| Crystal | Case | Theory | Remark | Lower bound on the wavenumber of the unstable (imaginary) mode at the TS [cm⁻¹] |
|---|---|---|---|---|
| (101)-oriented α-cristobalite SiO2 with 4.9 single surface silanol groups per square nanometer | etch step (*CH2)(*O)2SiF + HF(g) + H2O(g) → (*CH2)(*O)SiF2 + *OH + H2O(g) (HF breaking the Si-O back bond, with H2O as the proton's relay; CH2 in place of one of the site's O neighbours), 1.63 nm² cell | r2SCAN+rVV10 | - | 229 |
| silicon (100) surface in the 2×1 reconstruction with one fluorine atom at each end of every dimer | etch step F2(g) → F (on a further Si and a further Si) + F (on a further Si), with the surface's Si-Si parted (the first reaction of F2 near the C-Si back bond of (*Si)CF3; once the site has reacted with 2 F2; C in place of the reacting Si atom), 1.18 nm² cell | r2SCAN+rVV10 | the saddle may be that of another motion; so low a frequency is only rough | 63 |